| Compound | Symmetry | Case | Method | Vacancy-induced change in total magnetic moment [μ_B] |
|---|---|---|---|---|
| Hf2NbC3 | P-3m1 | neutral C-site vacancy (VC) | r²SCAN | 0.00 |
| cubic pyrochlore yttrium pyrogermanate | - | neutral O-site vacancy (VO) | r²SCAN | 0.00 |
| Ba2Sr2Au3 | Cmcm | neutral Sr-site vacancy (VSr) | r²SCAN | 0.00 |
| AgIn2AsSe2 | I-4m2 | neutral In-site vacancy (VIn) | r²SCAN | 0.00 |
| MgZn2As2 | P-3m1 | neutral Zn-site vacancy (VZn) | r²SCAN+rVV10 | 0.00 |
| Cu2GaAlSe4 | I-4 | neutral Se-site vacancy (VSe) | r²SCAN | 0.00 |
| scandium aluminate perovskite | Pnma | neutral Al-site vacancy (VAl) | r²SCAN | 1 |
| TiTaO4 | I41md | neutral O-site vacancy (VO) | r²SCAN | 0.00 |